compound & symmetry & system & theory & remark & result & lab value \\
\hline
Rh$_2$PtCu$_3$ & Amm2, orthorhombic & - & HSE06 & - & K$_0$ 193 GPa & - \\
In2P2S2Te5Se & P1 & - & PET-OMAD-S+D3(BJ) (machine-learned potential) & - & shear modulus (VRH average) 11.85 GPa; modulus of elasticity (Hill average) 30.98 GPa; highest phonon frequency at q = 0 for the cell used in the calculation 500.1 cm-1; E$_{mix}$ (ref. InPSSe$_3$ and InPSTe$_3$, both P1) 9.059 meV per atom; Poisson's ratio (Hill) 0.307; longitudinal wave velocity of the polycrystalline aggregate 2.815 km s⁻¹ & - \\
Sn$_2$Cd$_3$SSe$_4$ & Imm2, orthorhombic & - & PET-OMat-S (machine-learned potential) & - & formation enthalpy -0.50 eV atom⁻¹ & - \\
Nb$_2$MoO$_8$ & Cmm2, orthorhombic & - & HSE06 & - & computed band-gap energy 2.52 eV & - \\
La$_6$AsP$_3$Se$_2$ & C2, monoclinic & +1.6% (100) biaxial strain & HSE06 & - & computed band-gap energy 0.00 eV & - \\
KInSTe & Cc & - & HSE06 & - & atomic volume 35.0 A^3/atom & - \\
In5PAs4 & I-4 & - & r²SCAN & - & lowest zone-centre optic mode frequency (negative when imaginary) 63.10 cm-1; average lattice thermal conductivity at 300 K 28.07 W m⁻¹ K⁻¹; κ$_{lat}$ ⊥ c at 300 K 27.98 W m⁻¹ K⁻¹; phonon thermal conductivity along the c-axis at 300 K 28.27 W m⁻¹ K⁻¹; isotopically pure lattice thermal conductivity κ$_{pure}$ at 300 K, averaged over x, y and z 28.13 W m⁻¹ K⁻¹ & InAs0.8P0.2 (alloy, F-43m): thermal conductivity = 0.15 W/(cm K) (polycrystal, 300 K, melt-grown) \\
La$_3$YSe$_6$ & P3m1, trigonal & - & MACE-MPA-0 (machine-learned potential) & without LO-TO splitting & highest Γ-point phonon frequency 177 cm-1 & - \\